DFT results

crystal, space group, theory, calculated band gap [eV]
ZnSc₂SnN₄ (zinc scandium tin nitride), I4̄, SCAN0, 4.28